First-principles data

With rSCAN, we obtain for AlAgSiTe₂Se₂ in C2 (C2 order with 33% unlike pairs) (remark: doubtful: it includes the strain energy of another functional's geometry) a ΔH_f of -0.43 eV/atom.
Calculations on ZrCu₂O₃ in P2₁/m with r2SCAN+D3(BJ) yield a volumetric mass density of 5.963 g/cm^3, an average distance from each atom to its closest neighbor of 1.890 angstrom, an a of 6.123 angstrom, a b of 3.239 angstrom, a cell length c of 7.624 angstrom and a lattice angle β of the conventional cell of 101.2 degrees.
With DFT-PBEsol, we obtain for V2P in Pnma an a of 6.140 angstrom, a b of 3.239 angstrom, a cell length c of 7.501 angstrom, a volumetric mass density of 5.915 g/cm^3 and an average distance from each atom to its closest neighbor of 2.350 angstrom.
Calculations on Sn₄PdNi₂ in R-3m with DFT-PBEsol yield a ΔH_f of -0.35 eV/atom.
With r2SCANh, we obtain for 2H-CuYO₂ in P6₃/mmc (-4.5% biaxial strain in the (0001) plane) a calculated direct gap E_g,dir of 3.810 eV and a median optical transition energy of 8.252 eV.
Calculations on Ag₃FeF₇ in Cmmm with SevenNet-0 (machine-learned potential) yield a wavenumber of the lowest-lying optical phonon at the Brillouin zone centre (negative if imaginary) of -47.69 cm^-1.
With DFT (r2SCAN), we obtain for Pt₄GeSe₅ in R-3m a ΔH_f of -0.07 eV/atom.
Calculations on Cd₃NiTi₈ in P4/mmm with PET-OMat-S (machine-learned potential) (remark: without LO-TO splitting) yield a highest optical phonon frequency at Γ of 292 cm^-1.
Calculations on Ag₃ZnTi₄Zr₄ in I4mm with SevenNet-l3i5 (machine-learned potential) yield an elastic constant C44 of 35.96 GPa, a ν_VRH of 0.385, a longitudinal sound velocity v_l (polycrystalline) of 4.543 km s⁻¹, a transverse acoustic velocity v_T in polycrystalline form of 1.966 km s⁻¹ and a Debye characteristic temperature from elastic data of 247.2 K.
With DFT-PBEsol, we obtain for Mg5ZnSTe5 in P3m1 a hole eff. mass (directional harmonic avg.) of 0.461 m_0.
Calculations on GaYAg₂GeO₆ in C2 with hybrid DFT (HSE06) yield a volume of 14.2 Å³ per atom.
Calculations on FeMn₅ in Cm (+0.8% biaxial strain in the (100) plane) with DFT-PBEsol yield a DOS within ~0.2 eV of E_F of 1.222 states/eV per atom, a total energy per atom referenced to zero strain of 2.331 meV/atom and a mean in-plane normal stress in the tension-positive convention of 4.369 GPa.
With DFT (r2SCAN), we obtain for Cd3Zn4SSe6 in Cm (+1.5% uniaxial strain along [010], other dimensions held) a hole eff. mass (directional harmonic avg.) of 0.312 m_0, a total energy per atom referenced to zero strain of 1.367 meV/atom and a uniaxial stress (+ tensile, − compressive) of 1.370 GPa.
With DFT (r2SCAN), we obtain for Ti₃Te₄ in R-3 a ΔH_f of -0.77 eV/atom.
Calculations on In₄Ag₃ in C2/m with SevenNet-0 (machine-learned potential) yield a volume of 24.5 Å³ per atom.
With rev-vdW-DF2, we obtain for Sn₂MnO₂Cl₂ in C2/m (spins up-up-down) a maximum local spin moment of 4.362 μ_B and a relative total energy (ferromagnetic start = 0) of -19.84 meV per Mn atom.